DFT results

barium carbonate (BaCO₃) (P6₃mc, no. 186) / r2SCAN / computed bandgap: 5.04 eV
Na4Mn3As2Se2 (Cmm2) / r2SCAN / volumetric mass density: 3.87 g/cm³ / formation energy with respect to competing phases: 93 meV per atom / E_coh: 3.07 eV atom⁻¹
open-framework silicon (Si24) / r2SCAN / formation energy from the elements: 0.11 eV atom⁻¹
CsHgScTe₃ (Cmcm, no. 63) / r2SCAN / magnetization M: 0.00 μB/atom